{"compound": "IrTa", "space_group": "Pnma, #62", "method": "DFT (PBE)", "formation energy from the elements [eV per atom]": -0.57}
{"compound": "Cr2Mn3O8", "space_group": "C2/m, #12", "method": "DFT (r2SCAN)", "formation energy from the elements [eV per atom]": -2.13}
{"compound": "Hg10Te9", "space_group": "P3m1", "method": "DFT (r2SCAN)", "formation energy from the elements [eV per atom]": -0.17}
{"compound": "GaPO4", "space_group": "C2", "method": "DFT (r2SCAN)", "formation energy from the elements [eV per atom]": -2.28, "experiment": "GaPO4 (trigonal, P3121): formation enthalpy -1413 kJ/mol"}
{"compound": "C14 Os2Zr", "method": "DFT (r2SCAN)", "formation energy from the elements [eV per atom]": -0.43}
{"compound": "AuFeKAs2", "space_group": "I-4m2, #119", "method": "DFT (PBE)", "formation energy from the elements [eV per atom]": -0.19}
{"compound": "Cu5FeBaSb2", "space_group": "P4/mmm, #123", "method": "r2SCAN+rVV10", "formation energy from the elements [eV per atom]": -0.20}
{"compound": "P8O17", "space_group": "P1", "method": "r2SCAN+D4", "formation energy from the elements [eV per atom]": -1.98}